Calculated properties

At the PET-MAD level, Ir₂ThSi₂ in I4/mmm (temperature: 1600) shows a mean linear thermal expansion coefficient from 300 to 1600 K by molecular dynamics with a universal interatomic potential of 8.8 ×10⁻⁶ K⁻¹ and a thermal expansion anisotropy (max − min over the cell axes) from 300 K to 1600 K in MD with a universal interatomic potential of 3.6 ×10⁻⁶ K⁻¹.

At the PET-MAD level, Al₆Pt₅Lu₃ in Immm (temperature: 1600) shows a mean linear thermal expansion coefficient from 300 to 1600 K by molecular dynamics with a universal interatomic potential of 14.4 ×10⁻⁶ K⁻¹ and a thermal expansion anisotropy (max − min over the cell axes) from 300 K to 1600 K in MD with a universal interatomic potential of 16.2 ×10⁻⁶ K⁻¹.

According to PET-MAD, TaBeB2 in Pnma (temperature: 1600) has a mean linear thermal expansion coefficient from 300 to 1600 K by molecular dynamics with a universal interatomic potential of 10.3 ×10⁻⁶ K⁻¹ and a thermal expansion anisotropy (max − min over the cell axes) from 300 K to 1600 K in MD with a universal interatomic potential of 4.1 ×10⁻⁶ K⁻¹.

At the PET-MAD level, AlBeIr₂ in P4/mmm (temperature: 1600) shows a mean linear thermal expansion coefficient from 300 to 1600 K by molecular dynamics with a universal interatomic potential of 9.5 ×10⁻⁶ K⁻¹ and a thermal expansion anisotropy (max − min over the cell axes) from 300 K to 1600 K in MD with a universal interatomic potential of 0.0 ×10⁻⁶ K⁻¹.